DFT (r2SCAN) run on rock salt yttrium mononitride, -1.5% biaxial strain in the (111) plane, other dimensions held finished: E_strain = 9.055 meV/atom, average in-plane stress (σxx + σyy)/2 (tensile > 0) = -6.812 GPa